Compound  Symmetry  Functional  Mean interatomic distance between gold and its 4 nearest neighbouring atoms [Å]
K₂AgAuO₄  P1̄  PBEsol  2.006
Ca₂Pd₃AuSi₄  C222  PBEsol  2.508